Calculated properties

We ran r2SCAN meta-GGA on Mg8Cu2AgIn3 (P4/mmm, no. 123) (spin-orbit: if heavy) and found that its electrical resistivity of a square nanowire 8 nm wide at room temperature (r2SCAN, with any SOC correction) is 12.0 μΩ·cm.
When Li5Ga2Al2 (P-3m1, no. 164) (spin-orbit: if heavy) is calculated with r2SCAN meta-GGA, the electrical resistivity of a square nanowire 8 nm wide at room temperature (r2SCAN, with any SOC correction) is 33.2 μΩ·cm.
We ran r2SCAN meta-GGA on CuBe4Al (F-43m, no. 216) (spin-orbit: if heavy) and found that its electrical resistivity of a square nanowire 8 nm wide at room temperature (r2SCAN, with any SOC correction) is 27.4 μΩ·cm.
When ZrNb3N4 (P-6m2, no. 187) (spin-orbit: if heavy) is calculated with r2SCAN meta-GGA, the electrical resistivity of a square nanowire 8 nm wide at room temperature (r2SCAN, with any SOC correction) is 41.3 μΩ·cm.
We ran r2SCAN meta-GGA on Nb2CH (P3m1, no. 156) (spin-orbit: if heavy) and found that its electrical resistivity of a square nanowire 8 nm wide at room temperature (r2SCAN, with any SOC correction) is 25.1 μΩ·cm.
When Sc3CoGa2Al9 (P4/mmm) (spin-orbit: if heavy) is calculated with r2SCAN meta-GGA, the electrical resistivity of a square nanowire 8 nm wide at room temperature (r2SCAN, with any SOC correction) is 23.5 μΩ·cm.
We ran r2SCAN meta-GGA on La3NiO (Pnma, no. 62) (spin-orbit: if heavy) and found that its electrical resistivity of a square nanowire 8 nm wide at room temperature (r2SCAN, with any SOC correction) is 163.7 μΩ·cm.
We ran r2SCAN meta-GGA on Zr5Al2AsN (C2/c, no. 15) (spin-orbit: if heavy) and found that its electrical resistivity of a square nanowire 8 nm wide at room temperature (r2SCAN, with any SOC correction) is 99.5 μΩ·cm.
We ran r2SCAN meta-GGA on SrNiSi3 (I4mm) (spin-orbit: if heavy) and found that its electrical resistivity of a square nanowire 8 nm wide at room temperature (r2SCAN, with any SOC correction) is 28.6 μΩ·cm.
We ran r2SCAN meta-GGA on Rh3Zn2Al (Cmmm) (spin-orbit: if heavy) and found that its electrical resistivity of a square nanowire 8 nm wide at room temperature (r2SCAN, with any SOC correction) is 14.3 μΩ·cm.
We ran r2SCAN meta-GGA on Na5Ca2N (R-3m, no. 166) and found that its electrical resistivity of a square nanowire 8 nm wide at room temperature (r2SCAN, with any SOC correction) is 14.1 μΩ·cm, its electron transport relaxation time τ_tr at room temperature (Drude model, r2SCAN, incl. any SOC correction) is 45.5 fs, its phonon contribution to the resistivity at 77 K from Ziman's formula with the r2SCAN functional and any spin-orbit coupling (SOC) correction is 0.92 μΩ·cm, its r2SCAN plasma energy including any spin-orbit correction is 4.57 eV, its relative increase in electron-phonon resistivity with temperature at room temperature in r²SCAN (spin-orbit correction included, if any) is 0.359 % per K and its maximum-to-minimum directional resistivity ratio is 31.71.
When Zr2CN (R-3m, no. 166) (spin-orbit: if heavy) is calculated with r2SCAN meta-GGA, the electrical resistivity of a square nanowire 8 nm wide at room temperature (r2SCAN, with any SOC correction) is 26.9 μΩ·cm.
We ran r2SCAN meta-GGA on Sc2GeSiO2 (P-4m2, no. 115) (spin-orbit: if heavy) and found that its electrical resistivity of a square nanowire 8 nm wide at room temperature (r2SCAN, with any SOC correction) is 18.4 μΩ·cm.
We ran r2SCAN meta-GGA on Mo5N4 (R-3m, no. 166) (spin-orbit: if heavy) and found that its electrical resistivity of a square nanowire 8 nm wide at room temperature (r2SCAN, with any SOC correction) is 43.0 μΩ·cm.
When Sc3Se4 (Cmmm, no. 65) is calculated with r2SCAN meta-GGA, the electrical resistivity of a square nanowire 8 nm wide at room temperature (r2SCAN, with any SOC correction) is 48.1 μΩ·cm, the electron transport relaxation time τ_tr at room temperature (Drude model, r2SCAN, incl. any SOC correction) is 14.8 fs, the phonon contribution to the resistivity at 77 K from Ziman's formula with the r2SCAN functional and any spin-orbit coupling (SOC) correction is 3.59 μΩ·cm, the r2SCAN plasma energy including any spin-orbit correction is 3.40 eV, the relative increase in electron-phonon resistivity with temperature at room temperature in r²SCAN (spin-orbit correction included, if any) is 0.373 % per K and the maximum-to-minimum directional resistivity ratio is 1.12.
When NiZnAl4 (P4/mmm) (spin-orbit: if heavy) is calculated with r2SCAN meta-GGA, the electrical resistivity of a square nanowire 8 nm wide at room temperature (r2SCAN, with any SOC correction) is 17.4 μΩ·cm.
When Na3MgAs (P4/nmm) is calculated with r2SCAN meta-GGA, the electrical resistivity of a square nanowire 8 nm wide at room temperature (r2SCAN, with any SOC correction) is 31.4 μΩ·cm, the electron transport relaxation time τ_tr at room temperature (Drude model, r2SCAN, incl. any SOC correction) is 30.3 fs, the phonon contribution to the resistivity at 77 K from Ziman's formula with the r2SCAN functional and any spin-orbit coupling (SOC) correction is 3.25 μΩ·cm, the plasma energy ħω_p (r2SCAN) is 3.15 eV, the relative increase in electron-phonon resistivity with temperature at room temperature in r²SCAN (spin-orbit correction included, if any) is 0.347 % per K and the resistivity anisotropy ρ_max/ρ_min (r2SCAN, with any spin-orbit correction) is 1408.83.
When CaSc4B4ON2 (P-3m1) (spin-orbit: if heavy) is calculated with r2SCAN meta-GGA, the electrical resistivity of a square nanowire 8 nm wide at room temperature (r2SCAN, with any SOC correction) is 43.2 μΩ·cm.
We ran r2SCAN meta-GGA on ScTiB4 (Pmma, no. 51) (spin-orbit: if heavy) and found that its electrical resistivity of a square nanowire 8 nm wide at room temperature (r2SCAN, with any SOC correction) is 20.1 μΩ·cm.
When Y2AlSi (Amm2, no. 38) (spin-orbit: if heavy) is calculated with r2SCAN meta-GGA, the electrical resistivity of a square nanowire 8 nm wide at room temperature (r2SCAN, with any SOC correction) is 24.0 μΩ·cm.
We ran r2SCAN meta-GGA on AlB2-type TiB2 (P6/mmm, no. 191) (spin-orbit: if heavy) and found that its electrical resistivity of a square nanowire 8 nm wide at room temperature (r2SCAN, with any SOC correction) is 30.1 μΩ·cm.
When Sc3RuC4 (C2/m) (spin-orbit: if heavy) is calculated with r2SCAN meta-GGA, the electrical resistivity of a square nanowire 8 nm wide at room temperature (r2SCAN, with any SOC correction) is 40.4 μΩ·cm.
We ran r2SCAN meta-GGA on Ni3CuAl5 (R3m) (spin-orbit: if heavy) and found that its electrical resistivity of a square nanowire 8 nm wide at room temperature (r2SCAN, with any SOC correction) is 18.1 μΩ·cm.
We ran r2SCAN meta-GGA on Pd4Ag3Zn (R-3m, no. 166) (spin-orbit: if heavy) and found that its electrical resistivity of a square nanowire 8 nm wide at room temperature (r2SCAN, with any SOC correction) is 9.3 μΩ·cm.
We ran r2SCAN meta-GGA on NiBeAs (F-43m, no. 216) (spin-orbit: if heavy) and found that its electrical resistivity of a square nanowire 8 nm wide at room temperature (r2SCAN, with any SOC correction) is 27.6 μΩ·cm.
We ran r2SCAN meta-GGA on CaGe (Cmcm) (spin-orbit: if heavy) and found that its electrical resistivity of a square nanowire 8 nm wide at room temperature (r2SCAN, with any SOC correction) is 42.9 μΩ·cm.
We ran r2SCAN meta-GGA on MgNi6As4 (P-6m2, no. 187) and found that its electrical resistivity of a square nanowire 8 nm wide at room temperature (r2SCAN, with any SOC correction) is 35.0 μΩ·cm, its electron transport relaxation time τ_tr at room temperature (Drude model, r2SCAN, incl. any SOC correction) is 11.1 fs, its phonon contribution to the resistivity at 77 K from Ziman's formula with the r2SCAN functional and any spin-orbit coupling (SOC) correction is 5.89 μΩ·cm, its r2SCAN plasma energy including any spin-orbit correction is 3.60 eV, its relative increase in electron-phonon resistivity with temperature at room temperature in r²SCAN (spin-orbit correction included, if any) is 0.357 % per K and its resistivity anisotropy ρ_max/ρ_min (r2SCAN, with any spin-orbit correction) is 1.80.
When Y3C2 (P-3m1) is calculated with r2SCAN meta-GGA, the electrical resistivity of a square nanowire 8 nm wide at room temperature (r2SCAN, with any SOC correction) is 53.4 μΩ·cm, the electron transport relaxation time τ_tr at room temperature (Drude model, r2SCAN, incl. any SOC correction) is 28.4 fs, the phonon contribution to the resistivity at 77 K from Ziman's formula with the r2SCAN functional and any spin-orbit coupling (SOC) correction is 4.67 μΩ·cm, the r2SCAN plasma energy including any spin-orbit correction is 2.03 eV, the relative increase in electron-phonon resistivity with temperature at room temperature in r²SCAN (spin-orbit correction included, if any) is 0.408 % per K and the resistivity anisotropy ρ_max/ρ_min (r2SCAN, with any spin-orbit correction) is 10.15.
When Y2N (R-3m) is calculated with r2SCAN meta-GGA, the electrical resistivity of a square nanowire 8 nm wide at room temperature (r2SCAN, with any SOC correction) is 47.5 μΩ·cm, the electron mean free time in the Drude model at room temperature is 9.1 fs, the phonon contribution to the resistivity at 77 K from Ziman's formula with the r2SCAN functional and any spin-orbit coupling (SOC) correction is 5.28 μΩ·cm, the plasma energy ħω_p (r2SCAN) is 3.43 eV, the relative increase in electron-phonon resistivity with temperature at room temperature in r²SCAN (spin-orbit correction included, if any) is 0.393 % per K and the resistivity anisotropy ρ_max/ρ_min (r2SCAN, with any spin-orbit correction) is 3.52.
When Nb5Ga2Si (I4/mcm) (spin-orbit: if heavy) is calculated with r2SCAN meta-GGA, the electrical resistivity of a square nanowire 8 nm wide at room temperature (r2SCAN, with any SOC correction) is 55.0 μΩ·cm.
We ran r2SCAN meta-GGA on Nb2ZnAl5 (P4/mmm, no. 123) (spin-orbit: if heavy) and found that its electrical resistivity of a square nanowire 8 nm wide at room temperature (r2SCAN, with any SOC correction) is 57.7 μΩ·cm.
We ran r2SCAN meta-GGA on CuBeSe2 (P-4m2, no. 115) (spin-orbit: if heavy) and found that its electrical resistivity of a square nanowire 8 nm wide at room temperature (r2SCAN, with any SOC correction) is 40.0 μΩ·cm.